{"compound": "β-Si3N4(0001) with 6.0 NH2 and 6.0 NH per nm²", "system": "reaction N-H* + InCl3 → N-InCl2* + HCl (first ligand exchange), 1.50 nm² cell", "method": "transition-state theory on HSE06-D3(BJ)//r2SCAN+rVV10", "remark": "r2SCAN+rVV10 missed its lab check on barriers; the products lie above the transition state", "log10 of the rate constant of crossing the barrier in s⁻¹ (from the adsorbed state, 100 °C)": 2.3, "log10 of the rate constant of crossing the barrier in s⁻¹ (from the adsorbed state, 200 °C)": 4.3, "log10 of the rate constant of crossing the barrier in s⁻¹ (from the adsorbed state, 300 °C)": 5.6, "log10 of the rate constant of crossing the barrier in s⁻¹ (from the adsorbed state, 400 °C)": 6.6}
{"compound": "α-cristobalite SiO2(101) with 4.9 single silanols per nm²", "system": "reaction Zn-O-H* + Sn(NMe2)4 → Zn-O-Sn(NMe2)3* + HNMe2 (next cycle's ligand exchange; following O-H* + ZnMe2 → O-ZnMe* + CH4 and then O-ZnMe* + H2O → O-Zn(OH)* + CH4; the grafted Zn is bonded to one O and one OH of the surface), 1.63 nm² cell", "method": "transition-state theory on rev-vdW-DF2//r2SCAN+rVV10", "remark": "r2SCAN+rVV10 missed its lab check on barriers; the barrier may be largely the molecule's release from another site; the products lie above the transition state", "log10 of the rate constant of crossing the barrier in s⁻¹ (from the adsorbed state, 100 °C)": 8.5, "log10 of the rate constant of crossing the barrier in s⁻¹ (from the adsorbed state, 200 °C)": 9.3, "log10 of the rate constant of crossing the barrier in s⁻¹ (from the adsorbed state, 300 °C)": 9.8, "log10 of the rate constant of crossing the barrier in s⁻¹ (from the adsorbed state, 400 °C)": 10.2}
{"compound": "α-AlF3(01-12) with a single AlF3 ad-unit", "system": "ligand transfer F* + AlCl(CH3)2 → Cl* + AlF(CH3)2, which hands Cl to the added Al atom (originally bonded to 5 F), 1.92 nm² cell", "method": "transition-state theory on rev-vdW-DF2//r2SCAN+rVV10", "remark": "r2SCAN+rVV10 missed its lab check on barriers; a higher saddle may lie on the way; a more strongly bound state lies off this path; the barrier may be largely the molecule's release from another site; the products lie above the transition state", "log10 of the rate constant of crossing the barrier in s⁻¹ (from the adsorbed state, 150 °C)": -5.4, "log10 of the rate constant of crossing the barrier in s⁻¹ (from the adsorbed state, 250 °C)": -1.7, "log10 of the rate constant of crossing the barrier in s⁻¹ (from the adsorbed state, 350 °C)": 0.9}
{"compound": "Ge/Si(001)-2×1 with its top layer made of Ge and nothing else adsorbed", "system": "reaction SiHCl* → SiCl* + H* (decomposition of an adsorbed fragment; the group's H moves to a surface Ge atom that is two bonds from its site) bridging the two atoms of one dimer (Ge and Ge), 2.36 nm² cell", "method": "transition-state theory on RPBE//r2SCAN+rVV10", "remark": "r2SCAN+rVV10 missed its lab check on barriers", "log10 of the rate constant of crossing the barrier in s⁻¹ (400 °C)": 5.8, "log10 of the rate constant of crossing the barrier in s⁻¹ (600 °C)": 7.5, "log10 of the rate constant of crossing the barrier in s⁻¹ (800 °C)": 8.6, "log10 of the rate constant of crossing the barrier in s⁻¹ (1000 °C)": 9.3}
{"compound": "H-terminated Si(100)-(2×1) with one H per dimer atom", "system": "reaction Si-H* + Ge(OEt)4 → Si-Ge(OEt)3* + EtOH (ligand exchange on a hydrogen-ended surface), 1.18 nm² cell", "method": "transition-state theory on HSE06-D3(BJ)//r2SCAN+rVV10 with a ωB97M-V cluster correction", "remark": "not checked against measurements; crowded by its periodic images", "log10 of the rate constant of crossing the barrier in s⁻¹ (from the adsorbed state, 100 °C)": -9.6, "log10 of the rate constant of crossing the barrier in s⁻¹ (from the adsorbed state, 200 °C)": -4.8, "log10 of the rate constant of crossing the barrier in s⁻¹ (from the adsorbed state, 300 °C)": -1.7, "log10 of the rate constant of crossing the barrier in s⁻¹ (from the adsorbed state, 400 °C)": 0.4}
{"compound": "otherwise bare Ge(001)-(2×1) strained −1.5% in plane", "system": "reaction SiH2Cl* → SiH2* + Cl* (decomposition of an adsorbed fragment; the group's Cl moves to a surface Ge atom that is three or more bonds from its site, and its Si atom bonds to a surface Ge atom that is two bonds from its site) at the two atoms of one dimer (Ge-SiH2Cl and Ge-Cl), 2.48 nm² cell", "method": "transition-state theory on HSE06-D3(BJ)//r2SCAN+rVV10", "remark": "r2SCAN+rVV10 missed its lab check on barriers; a state with two lone dangling bonds may have a lower, spin-polarized form; the reference surface relaxed to a lower form", "log10 of the rate constant of crossing the barrier in s⁻¹ (300 °C)": 2.0, "log10 of the rate constant of crossing the barrier in s⁻¹ (400 °C)": 3.6, "log10 of the rate constant of crossing the barrier in s⁻¹ (500 °C)": 4.7}
{"compound": "β-ZrF4(100) with one extra ZrF4 unit", "system": "ligand transfer F* + Si(CH3)4 → CH3* + SiF(CH3)3, which hands CH3 to the added Zr atom (originally bonded to 6 F), 1.54 nm² cell", "method": "transition-state theory on ωB97M-V//r2SCAN+rVV10", "remark": "r2SCAN+rVV10 missed its lab check on barriers; a lower path may exist", "log10 of the rate constant of crossing the barrier in s⁻¹ (from the adsorbed state, 150 °C)": -7.1, "log10 of the rate constant of crossing the barrier in s⁻¹ (from the adsorbed state, 250 °C)": -3.6, "log10 of the rate constant of crossing the barrier in s⁻¹ (from the adsorbed state, 350 °C)": -1.2}
{"compound": "hydroxylated monoclinic ZrO2 (-111) with terminal OH, bridging OH and H2O densities of 2.3, 2.3 and 2.3 nm⁻² respectively", "system": "reaction O-H* + ZrCp(NMe2)3 → O-Zr(C5H5)(NMe2)2* + HNMe2 (first ligand exchange), 1.33 nm² cell", "method": "transition-state theory on rev-vdW-DF2//r2SCAN+rVV10", "remark": "r2SCAN+rVV10 missed its lab check on barriers; a lower path may exist", "log10 of the rate constant of crossing the barrier in s⁻¹ (from the adsorbed state, 100 °C)": 10.6, "log10 of the rate constant of crossing the barrier in s⁻¹ (from the adsorbed state, 200 °C)": 11.2, "log10 of the rate constant of crossing the barrier in s⁻¹ (from the adsorbed state, 300 °C)": 11.6, "log10 of the rate constant of crossing the barrier in s⁻¹ (from the adsorbed state, 400 °C)": 11.9}
{"compound": "hydroxylated HfO2(001) of the monoclinic phase, with 7.6 bridging OH groups per nm²", "system": "reaction O-H* + (O)2Zr(NMe2)2* → (O)3Zr(NMe2)* + HNMe2 (later ligand exchange; following O-H* + Zr(NMe2)4 → O-Zr(NMe2)3* + HNMe2 and then O-H* + O-Zr(NMe2)3* → (O)2Zr(NMe2)2* + HNMe2; the grafted Zr is bonded to three O of the surface), 1.06 nm² cell", "method": "transition-state theory on rev-vdW-DF2//r2SCAN+rVV10", "remark": "r2SCAN+rVV10 missed its lab check on barriers; may be largely strain", "log10 of the rate constant of crossing the barrier in s⁻¹ (100 °C)": 6.4, "log10 of the rate constant of crossing the barrier in s⁻¹ (200 °C)": 7.9, "log10 of the rate constant of crossing the barrier in s⁻¹ (300 °C)": 8.9, "log10 of the rate constant of crossing the barrier in s⁻¹ (400 °C)": 9.7}
{"compound": "hydroxylated (0001) surface of α-Al2O3 with a bridging OH density of 15.3 nm⁻²", "system": "reaction O-H* + Mn(iPr-amd)2 → O-Mn(iPr-amd)* + HiPr-amd (first ligand exchange; iPr-amd = N,N'-diisopropylacetamidinato), 1.37 nm² cell", "method": "transition-state theory on HSE06-D3(BJ)//r2SCAN+rVV10", "remark": "r2SCAN+rVV10 missed its lab check on barriers; crowded by its periodic images; the products lie above the transition state", "log10 of the rate constant of crossing the barrier in s⁻¹ (from the adsorbed state, 100 °C)": 9.7, "log10 of the rate constant of crossing the barrier in s⁻¹ (from the adsorbed state, 200 °C)": 10.4, "log10 of the rate constant of crossing the barrier in s⁻¹ (from the adsorbed state, 300 °C)": 10.8, "log10 of the rate constant of crossing the barrier in s⁻¹ (from the adsorbed state, 400 °C)": 11.1}